Computed values

crystal  symmetry  theory  elastic Debye temperature [K]
Mg<sub>5</sub>SeTe<sub>4</sub>  I-4m2  PBEsol  191.0